Calculations on the reaction SiH3CH3* → SiH2CH3* + H* on Si-terminated CoSi2(111) with r²SCAN+rVV10//rev-vdW-DF2 (remark: not checked against measurements) yield a ΔrE for separately adsorbed species of -1.23 eV.
Calculations on the elementary step W(CO)₄* + * → W(CO)₃* + CO* on W(110) with optB88-vdW//rev-vdW-DF2 (remark: this method puts whole depositions too far uphill) yield a ΔrE for separately adsorbed species of 0.14 eV.
Calculations on the reaction CCHCHC* → 2 CHC* on Ru(10-11) with r²SCAN+rVV10//rev-vdW-DF2 (remark: not checked against measurements) yield a ΔrE for separately adsorbed species of 0.11 eV.
Calculations on the surface reaction HBr_ads + O_ads → OH_ads + Br_ads on Mo(321) with r²SCAN+rVV10//rev-vdW-DF2 (remark: not checked against measurements) yield a ΔrE for separately adsorbed species of -2.14 eV.
Calculations on the reaction O-H* + MoOCl4 → O-MoOCl3* + HCl at a full inhibitor layer of ethanol (bound by EtOH + OH* → C2H5O* + H2O; 5.4 per nm²) on amorphous Al₂O₃ with 7.2×10¹⁴ OH/cm² (cell footprint 1.11 nm²) with HSE06-D3(BJ)//r²SCAN+rVV10 (remark: not checked against measurements; one patch of a glass that a learned potential made; the slab has a lower form) yield an energy of the adsorbed products relative to the separated reactants of -0.82 eV.
Calculations on the etch step *Ga + *AsH2 + HF(g) → *Ga-F + AsH3(g) (HF turning AsH2 into AsH3; once the site has reacted with 1 HF) on GaAs(110), with one OH on each top Ga and one H on each top As (simulation cell with a 1.35 nm² cross-section parallel to the surface) with HSE06-D3(BJ)//r²SCAN+rVV10 (remark: not checked against measurements; a surface atom is also pulled from its site; the surface is metastable, as it has a lower form) yield a ΔE (separated reactants → separated products) of 0.09 eV and an energy of the adsorbed products relative to the separated reactants, before desorption of 0.34 eV.
With optB88-vdW//r²SCAN+rVV10, we obtain for the reaction N-H* + MoCl5 → N-MoCl4* + HCl at a full inhibitor layer of benzotriazole (bound by benzotriazole + NH2* → C6H4N3* + NH3; 3.4 per nm²) on a-Si₃N₄ slab terminated by NH₂ (4.3 nm⁻²) and NH (4.3 nm⁻²) (cell footprint 1.16 nm²) (remark: not checked against measurements; its edge-sharing tetrahedra may be unusually reactive; one patch of a glass that a learned potential made; other bonds change too; the slab has a lower form) a reaction energy between isolated reactants and isolated products of 0.61 eV.
With r²SCAN+rVV10//rev-vdW-DF2, we obtain for the surface step RhCl(PF₃)₂* + Al(CH₃)₂* → Al(CH₃)₂Cl* + Rh(PF₃)₂* on the Al/Rh-terminated (110) face of RhAl (remark: this method puts whole depositions too far uphill) a ΔrE for separately adsorbed species of -0.90 eV.
With RPBE//rev-vdW-DF2, we obtain for the surface reaction CNH_ads → NH_ads + C_ads at the Ni/Si-terminated (111) surface of NiSi (remark: not checked against measurements; the surface itself rearranges) a ΔrE for separately adsorbed species of -0.38 eV.
Calculations on the elementary step Ir(CH₃NC(CH₃)NCH₂)(ads) → Ir(ads) + CH₃NC(CH₃)NCH₂(ads) on the Ir(111) surface with r²SCAN+rVV10//rev-vdW-DF2 (remark: this method puts whole depositions too far uphill) yield a ΔrE for separately adsorbed species of 0.13 eV.
With rev-vdW-DF2//r²SCAN+rVV10, we obtain for the reaction Hf(NO3)4 → Hf(NO3)3* + NO3* on amorphous HfO2 with 6.7 OH per nm² (1.19 nm² cell) (remark: not checked against measurements; one patch of a glass that a learned potential made) an energy of the adsorbed products relative to the separated reactants of -2.27 eV.
With rev-vdW-DF2//r²SCAN+rVV10, we obtain for the reaction Ge2H6(g) → GeH3* + GeH3* (dissociative adsorption; GeH3 goes to the Si atom and GeH3 to the Sb atom) at the two atoms of one dimer (bare Si and bare Sb) on Si(001)-(2×1) with all other surface sites capped by H (cell cross-section 2.36 nm² parallel to the surface) (remark: not checked against measurements; other bonds change too; the surface rearranged as it relaxed) an energy change on going from the separated reactants to the product of -0.46 eV.
Calculations on the reaction OMe* → O* + CH3* (ligand's decomposition on a metal; following MeOH → OMe* + H) on clean (111) surface of Rh (cell cross-section 0.99 nm² parallel to the surface) with r²SCAN+rVV10 (remark: not checked against measurements; r2SCAN+rVV10's magnetism here may be an artefact) yield a reaction energy of -0.01 eV and a reaction energy to the product, at the best site found of -0.23 eV.
Calculations on the reaction CHNH₂* → CNH₂* + H* on Ru/Si-terminated CsCl-type RuSi(110) with r²SCAN+rVV10//rev-vdW-DF2 (remark: not checked against measurements) yield a ΔrE for separately adsorbed species of -0.01 eV.
Calculations on the reaction Al(C2H5)3* + ScI3* → Al(C2H5)3I* + ScI2* on Al/Sc-terminated Al3Sc(111) with rev-vdW-DF2 (remark: this method puts whole depositions too far uphill) yield a ΔrE for separately adsorbed species of 1.07 eV.
Calculations on the reaction Ru(tmm)(CO)3 → RuC7H6O3(CH3)* (in which the surface's Si-C bond parts, with what it took from the surface in brackets; Ru(tmm)(CO)3 = tricarbonyl(trimethylenemethane)ruthenium) on a-SiO₂ surface terminated by 4.1 Si-CH₃ nm⁻² (cell footprint 1.45 nm²) with optB88-vdW//r²SCAN+rVV10 (remark: not checked against measurements; may include the release of crowding strain; one patch of a glass that a learned potential made; the slab may have a lower form) yield an energy of the adsorbed products relative to the separated reactants of -0.08 eV.
With RPBE//rev-vdW-DF2, we obtain for the reaction Al(Me-amd)(CH3)* → Al(Me-amd)* + CH3* on Al-terminated θ-CuAl2(001) (Me-amd: N,N'-dimethylacetamidinate) (remark: this method puts whole depositions too far uphill) a ΔrE for separately adsorbed species of 0.48 eV.
Calculations on the reaction Al-O + NH3 → Al-NH2 + H-O of one molecule with one Al-O bond in Zr₂Al₂O₇ glass (single typical site, bond length 1.96 Å, target Al coordination: 5 O, leaving O coordination: 1 Al and 2 Zr, angles to the bond at O: 102°, 139°) with rev-vdW-DF2 on r²SCAN+rVV10 geometries (remark: the same calculation in r2SCAN+rVV10 missed its lab check on reaction energies; a learned potential made the glass; other bonds change too; the search is unsure in glasses with a metal; the attacked bond doesn't fully break) yield a net reaction energy E_rxn (reference: molecule in vacuum and empty glass matrix, negative values favorable) of 1.71 eV.
Calculations on the etch step (*Ge)GeCl3 → *GeCl + GeCl2(g) (GeCl2 leaving; once the site has reacted with 2 Cl2) on Si₀.₅Ge₀.₅(100)-(2×1) with one Cl per dimer atom (Ge site starting with three Ge–Cl bonds (2.17, 2.17, 2.18 Å) and one Ge–Ge bond (2.57 Å), 1.22 nm² periodic cell) with HSE06-D3(BJ)//r²SCAN+rVV10 with a ωB97M-V cluster correction (remark: r2SCAN+rVV10 missed its lab check on desorption; includes the strain of a crowded layer; one random arrangement of the alloy) yield a ΔE_rxn (to separated products) of 0.21 eV and a product desorption energy of 0.52 eV.
With RPBE//rev-vdW-DF2, we obtain for conversion of the ring species cyclo[CCCH₂CHCHCHCHCH]* to cyclo[CCCH₂CHCHCCHCH]* with release of H* onto Al/Ir-terminated IrAl(110) (remark: not checked against measurements) a ΔrE for separately adsorbed species of 0.29 eV.
Calculations on the etch step *PtF4 + *F → PtF5(g) (the Pt is an adatom, and takes F from the terrace) on (111) surface of platinum carrying 3.7 F per nm² on the terrace (simulation cell with a 1.07 nm² cross-section parallel to the surface) with RPBE//r²SCAN+rVV10 (remark: not checked against measurements; its electronic state is in doubt; other bonds change too; the open-shell product is less sure) yield a ΔE_rxn (to separated products) of 1.78 eV, a product desorption energy of 1.74 eV and an energy cost of releasing the gaseous product from its lowest adsorbed form found of 1.30 eV.
Calculations on the reaction B-O + H2O → B-OH + H-O of one molecule with one B-O bond in B-doped silica glass with B/Si = 4/15 (simulated as Si₃₀B₈O₇₂) (for cleavage of one typical 1.36 Å bond between the B under attack (bound to 3 O) and the departing O (bound to 1 B and 1 Si, bond angle 150°)) with r²SCAN on r²SCAN+rVV10 geometries (remark: the same calculation in r2SCAN+rVV10 missed its lab check on reaction energies; the glass is a bond-switching model) yield a net reaction energy E_rxn (reference: molecule in vacuum and empty glass matrix, negative values favorable) of -0.13 eV.
With rev-vdW-DF2, we obtain for the fragmentation of adsorbed CH₂NH₂ into CH₂ and NH₂ adspecies on Si-terminated NbSi₂(101̄2) (remark: not checked against measurements) a ΔrE for separately adsorbed species of -0.95 eV.
Calculations on the reaction Si-O + H2O → Si-OH + H-O of one molecule with one Si-O bond in amorphous Si4O5N2 (at one 1.67 Å bond picked for a low product, with the attacked Si bonded to 3 O and 1 N, and the leaving O to 2 Si at an angle of 91° to the bond) with PBE0-D3(BJ) on r²SCAN+rVV10 geometries (remark: the same calculation in r2SCAN+rVV10 missed its lab check on reaction energies; a learned potential made the glass) yield a net reaction energy E_rxn (reference: molecule in vacuum and empty glass matrix, negative values favorable) of -1.15 eV.